We ran RPBE on substitutional rhenium (ReAg) in cubic Ag (space group Fm-3m, No. 225) (remark: it's magnetic in only some functionals) and found that its on-site magnetic moment of the Re point defect, component along the net moment of the supercell is 2.02 Bohr magnetons.